First-principles data

At the transition-state theory on HSE06-D3(BJ)//r2SCAN+rVV10 level, the reaction Si-H* + RuCp2 → Si-Ru(C5H5)* + CpH (with further changes of bonds; RuCp2 = bis(cyclopentadienyl)ruthenium) on H-terminated Si0.5Ge0.5(100)-(2×1) (one H per dimer atom) (surface cell area 1.22 nm², p = 10 Pa) (remark: r2SCAN+rVV10 missed its lab check on sticking probabilities; one random arrangement of the alloy; other bonds change too) shows a log10 of the net rate per site in s⁻¹, ignoring competing reactions (150 °C) of -13.1, a log10 of the net rate per site in s⁻¹, ignoring competing reactions (250 °C) of -10.5, a log10 of the net rate per site in s⁻¹, ignoring competing reactions (350 °C) of -8.8 and a log10 of the net rate per site in s⁻¹, ignoring competing reactions (450 °C) of -7.4.
At the rev-vdW-DF2//r2SCAN+rVV10 level, the reaction O-H* + HfCl4 → O-HfCl3* + HCl at a full inhibitor layer of bis(dimethylamino)dimethylsilane (bound by SiMe2(NMe2)2 + H* → SiC4H12N* + C2H7N; 2.0 per nm²), less one molecule per cell, on amorphous MoO3 with 4.1 OH per nm² (a model of molybdenum's native oxide) (1.46 nm² cell) (remark: not checked against measurements; one patch of a glass that a learned potential made) shows a reaction energy (from the separated reactants to the adsorbed products) of -0.61 eV and a reaction energy (from the separated reactants to the separated products) of -0.31 eV.
At the rev-vdW-DF2//r2SCAN+rVV10 level, MoCl5 adsorbed on bare (110) face of copper (lateral cell area: 1.08 nm²) (remark: this method missed its lab check on desorption) shows a molecular adsorption energy (negative if bound) of -3.84 eV.
At the r2SCAN+rVV10 level, the reaction Ta(NtBu)(NMe2)3 → Ta(NtBu)(NMe2)2* + NMe2* (Ta(NtBu)(NMe2)3 = (tert-butylimido)tris(dimethylamido)tantalum) at a full inhibitor layer of (dimethylamino)trimethylsilane (bound by SiMe3(NMe2) → SiC5H14N* + ½ H2; 2.0 per nm²) on bare (110) face of molybdenum (lateral cell area: 1.54 nm²) (remark: not checked against measurements; from a constrained structure, not a true saddle; the inhibitors move aside, over an unknown barrier) shows a transition-state energy (relative to the separated reactants) of 1.29 eV, an activation barrier (from the adsorbed state) of 1.96 eV and a shift of the transition-state energy by the inhibitor (inhibited less uninhibited surface, each at its best site) of 5.17 eV.